We ran r2SCAN on Na2AgCuF6 (P21/c) and found that its Cu–F nearest-neighbor distance is 1.91 Å, its Ag–F nearest-neighbor distance is 2.23 Å and its Na–F nearest-neighbor distance is 2.28 Å.
We ran r2SCAN+rVV10 on BaBS3 (P1) and found that its B–S nearest-neighbor distance is 1.68 Å, its shortest S–S bond length is 2.08 Å and its Ba–S nearest-neighbor distance is 3.14 Å.
When Ti4CSb (C2/c) is calculated with r2SCAN, the Ti–C nearest-neighbor distance is 2.05 Å and the Ti–Sb nearest-neighbor distance is 2.83 Å.
When Li8Mn2Pa2O11 (P1) is calculated with r2SCAN+U, the Li–O nearest-neighbor distance is 1.82 Å, the Mn–O nearest-neighbor distance is 2.07 Å and the Pa–O nearest-neighbor distance is 2.12 Å.
When Ta3Pd3Te14 (P2_1/m) is calculated with r2SCAN+rVV10, the Ta–Te nearest-neighbor distance is 2.65 Å and the Pd–Te nearest-neighbor distance is 2.69 Å.
When AgCl4F (C2/c) is calculated with r2SCAN+rVV10, the shortest Cl–Cl bond length is 2.06 Å, the Cl–F nearest-neighbor distance is 2.29 Å and the Ag–F nearest-neighbor distance is 2.30 Å.
We ran r2SCAN+rVV10 on Rb6MnTe4 (P6_3mc) and found that its Mn–Te nearest-neighbor distance is 2.79 Å and its Rb–Te nearest-neighbor distance is 3.58 Å.
We ran r2SCAN on Rb6Be8O11 (P-1) and found that its Be–O nearest-neighbor distance is 1.50 Å and its Rb–O nearest-neighbor distance is 2.77 Å.
We ran r2SCAN on Nb3AlB4 (Pmmm) and found that its shortest B–B bond length is 1.81 Å, its Nb–B nearest-neighbor distance is 2.36 Å and its Al–B nearest-neighbor distance is 2.44 Å.
When Ca5Au5Zn2 (C2/m) is calculated with r2SCAN, the Au–Zn nearest-neighbor distance is 2.56 Å, the shortest Au–Au bond length is 2.87 Å, the Ca–Au nearest-neighbor distance is 3.05 Å and the Ca–Zn nearest-neighbor distance is 3.09 Å.
We ran r2SCAN on Sr2Rh2Zn15 (R-3m) and found that its shortest Zn–Zn bond length is 2.52 Å, its Rh–Zn nearest-neighbor distance is 2.72 Å and its Sr–Rh nearest-neighbor distance is 3.09 Å.
When Sc2Mg2Pd3 (R-3m) is calculated with r2SCAN, the Mg–Pd nearest-neighbor distance is 2.70 Å and the Sc–Pd nearest-neighbor distance is 2.71 Å.
When ZnCoO(PO4) (P-1) is calculated with r2SCAN+U, the P–O nearest-neighbor distance is 1.52 Å, the Co–O nearest-neighbor distance is 1.82 Å and the Zn–O nearest-neighbor distance is 1.93 Å.
When Ti3SBr4Cl3 (P3) is calculated with r2SCAN+U+rVV10, the Ti–Cl nearest-neighbor distance is 2.40 Å, the Ti–S nearest-neighbor distance is 2.41 Å and the Ti–Br nearest-neighbor distance is 2.58 Å.
When SrMgAuZn2 (Imm2) is calculated with r2SCAN, the Au–Zn nearest-neighbor distance is 2.63 Å, the shortest Zn–Zn bond length is 2.67 Å, the Mg–Au nearest-neighbor distance is 2.70 Å and the Sr–Au nearest-neighbor distance is 3.29 Å.
When Rb2Zn2F7 (Cmmm) is calculated with r2SCAN, the Zn–F nearest-neighbor distance is 1.85 Å and the Rb–F nearest-neighbor distance is 2.92 Å.